BeMg₂ZnSeTe₃ (space group Amm2)
functional: r2SCAN
mean atomic volume: 27.8 A^3/atom

ScPd2CuGa2 (space group P-3m1)
functional: PBEsol
mean atomic volume: 15.2 A^3/atom

LaIn4AgS8 (space group R3m)
functional: revTPSS
remark: doubtful: it includes the strain energy of another functional's geometry
ΔHf: -0.76 eV/atom

Te₂P₂S (space group R-3m)
functional: rVV10
ΔHf: 0.10 eV/atom

RbMgP (rubidium magnesium phosphide) (space group P4/nmm)
functional: TASK
electron band mass: 0.46 m_e

FeCo₂PdN (iron cobalt palladium nitride) (space group P4/mmm)
functional: optB86b-vdW
mean atomic volume: 10.9 A^3/atom

NiAs-type PtSn, +0.8% biaxial strain in the (11-20) plane
functional: HSE06
remark: without LO-TO splitting
top zone-centre optical mode: 186 1/cm

InGaAl₄P₂Sb₄ (space group Cm)
functional: PBEsol
Vickers hardness (empirical model): 4.827 GPa
polycrystalline longitudinal elastic wave velocity vl: 4.836 km s⁻¹
speed of sound (shear waves, polycrystal): 2.706 km s⁻¹
Debye temperature derived from elastic moduli: 300.1 K

intermetallic MgMoIr₂ (space group P4/mmm)
functional: HSE06
remark: doubtful: it includes the strain energy of another functional's geometry
ΔHf: -0.38 eV/atom

Ta₂GaC (tantalum gallium carbide) (space group R-3m)
functional: r2SCAN
ΔHf: -0.49 eV/atom

In₃AlAs₂Sb₂ (space group P3m1)
functional: PBEsol
lowest ω_opt(Γ) (< 0 if imaginary): 25.92 1/cm
lattice thermal conductivity (κxx + κyy + κzz)/3 at 300 K: 6.300 W/(m·K)
in-plane (⊥ c) lattice thermal conductivity at 300 K: 7.140 W/(m·K)
κl,avg (300 K, no isotope scattering): 6.313 W/(m·K)

intermetallic NbRuNiCu (space group P-1)
functional: r2SCAN+rVV10
mean atomic volume: 13.1 A^3/atom

anti-Ruddlesden–Popper Ca₄Bi₂O
functional: mTASK
theoretical band gap: 2.06 eV

CsNaOsO₄ (cesium sodium osmium oxide) (space group I-4)
functional: WC
mean atomic volume: 22.8 A^3/atom

SnSi₂Ge₂ (space group Cm), at 1.5 GPa
functional: GFN1-xTB (tight binding)
mean atomic volume: 24.2 A^3/atom

Cr3Al (space group Fm-3m), on the lattice of Co3Al
functional: r2SCAN+rVV10
remark: doubtful
magnetization M: 0.74 μB/atom